Simulation summary

Crystal	Space group	System	Method	Remark	Result
alpha-quartz SiO2	-	complex formed by a F interstitial defect and a N substitutional on O, charge -1, spin 1/2, about C1 symmetry, nucleus: O with 2 Si at 1.59 to 1.72 Å, 2.5 Å from the atom with the most spin	r2SCAN on HSE06 geometries	-	¹⁷O NQCC -4.81 MHz; N↑ − N↓ in the atom's Voronoi cell 0.024 electrons
NiAl(110) (CsCl-type) / TaN(111) (rock-salt, 7 atomic layers, Ta-terminated) / NiAl(110) (CsCl-type) stack	-	layers named in order from the bottom, domain matching 8:11:8 in surface cells, strain within 2.4%, close-packed rows offset in azimuth by 8° then 8° relative to the preceding layer	r2SCAN	this method missed its lab check; an idealized interface	work of adhesion, TaN and upper NiAl 4.04 J m-2
a-InGaZnO (In:Ga:Zn = 2:1:3)	-	Zn atom (neighbours O at 1.96, 1.99, 2.01 and 2.04 Å; nearest metal Zn at 2.80 Å; 2.01 Å from the defect) at an O vacancy (charge +1; the missing O was bonded to 2 In and 2 Zn; nearest metals Zn at 2.0 Å, In at 2.0 Å, In at 2.4 Å, Zn at 2.8 Å and In at 3.4 Å)	LAK on r2SCAN geometries	a learned potential made the glass; it may ionize in a larger cell; this form is never the stable one in HSE06	s-orbital spin population in the atom's PAW sphere 0.002 electrons; np↑ − np↓ within the atomic PAW sphere 0.002 electrons; d spin density integrated over the atom's PAW sphere 0.007 electrons
clean CoSi2(111) with the surface stacking sequence Si/Co/Si	-	Cl atom (in Cl3Hf; bonded to Hf, and to Si of the surface; one of 2 alike) of reacted HfCl4 (split into Cl3Hf (on Co and Si) and Cl (on Co and Si)), adsorption density 0.91 nm⁻²	r2SCAN ΔSCF on r2SCAN+rVV10 geometries	not checked against measurements; other products may be lower	Cl 2p3/2 BE shift (after adding the work function of the surface without adsorbates, reference: Cl attached to Hf in HfCl4 vapor) -2.06 eV; initial-state Cl 2p3/2 chemical shift referenced to Hf-bonded Cl in the free HfCl4 molecule, after adding the surface's pre-adsorption work function 0.69 eV; final-state component ΔE_final of the Cl 2p3/2 shift from Cl bonded to Hf in HfCl4 gas, after addition of the work function of the surface without adsorbate -2.75 eV
T-phase (P42/nmc) HfO2 (101) film with 5 layers of metal ions and vacuum on both sides	-	Miller indices based on a 3.6 × 3.6 × 5.2 Å unit cell, relaxed in-plane lattice constants, areas taken before relaxation, unpassivated	PBEsol on r2SCAN+rVV10 geometries	not checked against measurements; the film left that phase as it relaxed, and what it became depends on the search	slab energy in excess of the bulk crystal divided by the total area of both surfaces 0.773 J m-2; energy with respect to the bulk monoclinic (P21/c) phase 350.5 meV per cation; vacuum-level difference ΔE_vac between the two sides (absolute value) 0.01 eV
OH/H-terminated Si(100)-(2×1) (one of each per dimer, all OH on the same side of the dimer row)	-	surface Si atom (bonded to H and 2 Si, and to O of the adsorbate; 1.4 Å below the adsorbate-free surface's top heavy atom) beside reacted N2O (split into N2 (with no bond to the surface) and O (on Si)), adsorption density 0.85 nm⁻²	r2SCAN ΔSCF on r2SCAN+rVV10 geometries	other products may be lower	EB(Si 2p3/2) (adsorbate-free surface E_vac = 0, calibrated to one experimental line) 104.80 eV; EB(Si 2p3/2) − EB(substrate Si 2p3/2) 1.23 eV; Si 2p3/2 XPS shift due to initial-state effects, measured from the substrate's own peak 0.56 eV; Si 2p3/2 core-level shift from the substrate line (final-state part only) 0.67 eV
amorphous WO3 with 4.1 OH per nm² (a model of tungsten's native oxide)	-	reaction [C2H3O2]* + Ru(EtCp)2 → EtCp* + [C2H3O2]Ru(EtCp) (Ru(EtCp)2 = bis(ethylcyclopentadienyl)ruthenium) at a full inhibitor layer of acetic acid (bound by AcOH + OH* → C2H3O2* + H2O; 3.4 per nm²), less one molecule per cell,, 1.46 nm² cell, gas at 10 Pa	transition-state theory on rev-vdW-DF2//r2SCAN+rVV10	not checked against measurements; a higher saddle may lie on the way; an inhibitor lifts off the surface, over an unknown barrier; from a constrained structure, not a true saddle; its electronic state is in doubt; may be too low, as electrons probably enter the slab's coarsely sampled conduction band; one patch of a glass that a learned potential made; with estimated vibrations	log10(k/s⁻¹) from the adsorbed state at 250 °C -10.6
an O vacancy near the interface of amorphous SiO2 on amorphous InGaZnO4	-	6.3 Å into the amorphous InGaZnO4 from interface 2, total charge 0, reaction: the O vacancy + H2 → 2 H on its cations	r2SCAN+rVV10	one path at one site in one model; the products have a lower arrangement; not checked against measurements	energy of the final state with respect to the neutral site plus free H2 0.44 eV
atomic Si adsorbed on Al-terminated θ-CuAl2(001)	-	-	r2SCAN+rVV10//rev-vdW-DF2	the same calculation in rev-vdW-DF2 missed its lab check	energy of formation from SiH4(g) and H2(g) -0.39 eV
unpassivated, adsorbate-free Ge(001) surface, 2×1	-	reaction BH3(g) → BH2* + H* (dissociative adsorption; BH2 goes to the Ge atom and H to the Si atom) at the two atoms of one dimer (bare Ge and bare Si), A = 2.56 nm² per surface cell	HSE06-D3(BJ)//r2SCAN+rVV10	not checked against measurements	precursor-state adsorption energy before reaction (negative = bound) -1.76 eV
pair of neutral C and W atoms in vacuum	-	lowest-lying electronic state obtained	scalar-relativistic r2SCAN	-	energy separation of the two lowest-lying electronic configurations found at an internuclear distance of 0.5 Å 0.67 eV; energy separation of the two lowest-lying electronic configurations found at an internuclear distance of 0.6 Å 0.12 eV; energy separation of the two lowest-lying electronic configurations found at an internuclear distance of 0.7 Å 0.69 eV; energy separation of the two lowest-lying electronic configurations found at an internuclear distance of 0.8 Å 0.08 eV; energy separation of the two lowest-lying electronic configurations found at an internuclear distance of 1 Å 0.32 eV; energy separation of the two lowest-lying electronic configurations found at an internuclear distance of 1.1 Å 0.20 eV
4H-SiC	P63mc	N on C's site next to O on C's site, 4H polytype, charge 0, spin 1/2, on the hexagonal site of C and the quasi-cubic site of C, about Cs symmetry, nucleus: C with 4 Si at 1.86 to 1.89 Å, 4.46 Å from the atom with the most spin, mean of 2 alike	HSE06	this charge is never the stable one	¹³C Fermi contact term a 15.6 MHz; dipolar ¹³C hyperfine coupling constant T (A∥ = a_iso + 2T) 0.71 MHz; N↑ − N↓ in the atom's Voronoi cell 0.009 electrons; s-orbital spin population in the atom's PAW sphere 0.002 electrons; Np↑ − Np↓ in the atom's PAW sphere 0.004 electrons
H2S adsorbed on fluorinated anatase TiO2(101), with 5.2 terminal F and 5.2 bridging F per nm²	-	coverage 0.86 per nm², intact	HSE06-D3//r2SCAN+rVV10	not checked against measurements; the gap nearly closes, so it's sensitive to the cell and method	adsorbate binding energy Eb (more negative = stronger binding) -0.28 eV
an intermediate of the gas-phase reaction Al(CH3CH(CH3)O)(CH3)2 + Si(OH)(OSiH3)3 → Al(CH3)2(OH) + Si(OSiH3)3(OCH(CH3)2)	-	singlet, with both the old and the new bonds; second reactant: a molecular model of a lone silanol; surface modeled: silica	ωB97X-D3(BJ)	-	separation of the silicon and oxygen atoms between which the reaction forms a bond 1.73 Å; Mayer bond order of the Si–O bond formed in the reaction 0.81
bare TiN(100) surface	-	ordered monolayer of the thiol C11H24S (R-SH → RS* + ½ H2, R = undecyl), 3.2 molecules/nm², 2 per cell	rev-vdW-DF2	this kind of calculation missed its lab check	coating thickness t (highest atom of the surface before coating to highest atom of the monolayer, H ignored) 10.3 Å
O dangling bond (backed by one Si) with F in place of the O near the interface of SiO2 on the polar faces of 4H-SiC	-	d = 3.3 Å into a-SiO2 from interface 1, 4H-SiC(0001) Si face / a-SiO2	HISS	one site in one model; not checked against measurements	passivation reaction energy (negative if exothermic) exchanging atoms with F2 molecules and O2 molecules (Fermi level at mid-gap of 4H-SiC) -3.64 eV
the reaction Ir(cod)(Cp)* + O* → Ir(Cp)* + cyclo[CH(O)CH2CH2CHCHCH2CH2CH]* on Ir(211)	-	cod: 1,5-cyclooctadiene	RPBE//rev-vdW-DF2	this method puts whole depositions too far uphill	reaction energy relative to isolated adsorbed species, without coadsorbate interactions -2.10 eV
aqueous-phase scission of the Si-O linkage by HF with H3O⁺ in the Si(CH3)2F-OSiH3 cluster representing a low-κ organosilicate dielectric	-	direct mechanism with no adduct intermediate, 3 additional explicit waters, preformed etchant complex at 1 mol/L	r2SCAN-D4/SMD//B3LYP-D4	this method missed its lab check; the change with temperature is unreliable; a lower path may exist	lg(k/s⁻¹) per bond from Eyring theory at 80 °C and c(preassociated etchant) = 1 mol/L -1.6
ordered PbZr0.5Ti0.5O3	R3m, No. 160	P substitutional on O, site 9b, coordination shell 1 Zr + 1 Ti + 1 Pb, d_avg = 2.19 Å	HSE06	an unsure finite-size correction; the host's gap is unsure; not checked against measurements	ε(+5/+3) − Ev 2.13 eV; Ec − ε(+5/+3) 1.80 eV
AlN (wurtzite), La content 16.7% of cation sites	-	(0001)-oriented film at -2% biaxial strain, single Al40La8N48 special quasirandom structure	PBEsol	the same calculation in r2SCAN+rVV10 missed its lab check	square of the thickness-mode electromechanical coupling factor kt 2.6 %
bare (0001)-oriented cobalt surface	-	ordered monolayer of the sulfonic acid C18H38O3S (R-SO3H → RSO3* + ½ H2, R = octadecyl), 3.17 molecules/nm², 1 per cell	r2SCAN+rVV10 on rev-vdW-DF2 geometries	this kind of calculation missed its lab check; such changes were mostly too negative	ΔΦ -0.19 eV
gas-phase dissociation EtSH → CH2SH + CH3	-	parent molecule: ethanethiol	ωB97M-V//ωB97X-D3(BJ)	not checked against measurements	ΔE_diss(0 K) 3.55 eV
cleavage of chlorine from surface-bound SiCl2CH3, with SiClCH3 and Cl both staying adsorbed, on NbSi2(10-12) terminated by silicon	-	-	rev-vdW-DF2	this method missed its lab check	activation energy from the adsorbed reactant 0.15 eV
LiRh2Ge	Fm-3m	r2SCAN structure	HSE06 + Boltzmann transport with a constant mean free path	the same calculation in r2SCAN missed its lab check	effective carrier density derived from the magnitude of the averaged Hall coefficient at 295 K 2.09 ×10²² cm⁻³; Hall mobility at 295 K divided by the mean free path in nm 2.71 cm2/V·s
abstraction IrH(CO)4(g) + H(g) → Ir(CO)4(g) + H2(g)	-	-	ωB97X-D3(BJ)	-	net atomic charge of Ir in the first product by Hirshfeld partitioning -0.04 e; r(H-H) for the newly formed bond in product 2 0.76 Å; Mayer bond order (MBO) of the H–H bond formed in the second product 1.00
β-Ga2O3	C2/m, No. 12	Au substitutional on Ga, charge +2, on the Ga site with 6 O at 1.94 to 2.07 Å, atom: Au with 6 O at 1.99 to 2.03 Å, part of the defect	r2SCAN	-	ground-state q_Bader(Au) 1.65 e
zinc-blende ZnS(110), with one H2S for each top Zn, a third of them split into SH and H	-	reaction S-H* + HfCl4 → S-HfCl3* + HCl (first ligand exchange), 1.22 nm² cell	r2SCAN+rVV10	-	product-state bond length of the newly formed Hf–S bond 2.52 Å
the gas-phase ligand exchange MoCp2Cl2 + AlH3 → MoHCp2Cl + AlH2Cl	-	-	ωB97M-V//ωB97X-D3(BJ)	-	Eckart tunnelling correction κ for the highest-energy TS at 100 °C 1.2; Eckart tunnelling correction κ for the highest-energy TS at 200 °C 1.1; Eckart tunnelling correction κ for the highest-energy TS at 300 °C 1.1; Eckart tunnelling correction κ for the highest-energy TS at 400 °C 1.1
gas-phase reaction InHI2 → InHI + I	-	-	r2SCAN-D4//PBE0-D3(BJ)	not checked against measurements	ΔH_diss(298 K) of the bond 263.4 kJ mol⁻¹
bare, unpassivated NiSi(010) (space group No. 62, Pnma setting, b shortest)	-	Si atom (in SiH; bonded to H, and to 4 Ni and Si of the surface) of reacted SiH2 (split into SiH (on Ni and Si) and H (on Ni)), adsorption density 0.89 nm⁻²	r2SCAN+rVV10	the thin slab distorts; the surface is metastable, as it has a lower form; other products may be lower	bonded Si–H distance 1.49 Å; shortest Si–Ni bond length to the surface 2.28 Å; largest Si(adsorbate)–Ni(surface) bond distance 2.41 Å; adsorbate–surface Si–Si bond length 2.48 Å; height z (z = 0 at the top heavy atom of the adsorbate-free surface) 0.2 Å
near-interface Al_In in an a-HfO2/a-In3GaZn2O8 stack	-	z = 3.3 Å into amorphous In3GaZn2O8, with z = 0 at interface 1	r2SCAN	one site in one model; one charge is only metastable; the glass itself may hold the carrier; the same calculation in HSE06 missed its lab check	defect level (+1/0) above EV of a-In3GaZn2O8 -0.61 eV
reaction 1.321 MoSi2(s) + MoF5(g) → 0.4643 Mo5Si3(s) + 5/4 SiF4(g)	-	-	optB88-vdW//rev-vdW-DF2	this method missed its lab check, putting depositions too far uphill	electronic reaction energy ΔEr -5.24 eV; thermodynamic driving force as ΔG of reaction at 200 °C, each gas at 1 bar -5.17 eV; thermodynamic driving force as ΔG of reaction at 300 °C, each gas at 1 bar -5.16 eV; thermodynamic driving force as ΔG of reaction at 400 °C, each gas at 1 bar -5.15 eV